Calculated properties

Task: estimate the r2SCAN meta-GGA result for a pair of substitutional Al and Ti atoms on the Cu sublattice of Cu (#225) (108-site supercell, pair separation 3.55 Å, lattice-site separation 3.57 Å, 4 common host neighbors) (remark: this method missed its lab check on indium's pairs in Cu and Ag).
Answer: binding energy (positive if they attract) 0.046 eV